With DFT (PBEsol), we obtain for TiSiC2 in No. 186 a lattice constant a of 3.226 Å, a lattice constant c of 10.29 Å, a density of 3.580 g/cm³, a mean distance to the nearest neighbour of 1.916 Å, a shortest distance from C to its first shell of neighbours of 1.880 Å and a longest distance from C to its first shell of neighbours of 2.105 Å.

Calculations on RuTiBa2O6 in No. 123 (4 GPa) with DFT (PBE) yield a lattice constant a of 3.989 Å, a lattice constant c of 8.051 Å, a density of 6.736 g/cm³, a mean distance to the nearest neighbour of 2.156 Å, a shortest distance from Ba to its first shell of neighbours of 2.821 Å and a longest distance from Ba to its first shell of neighbours of 2.844 Å.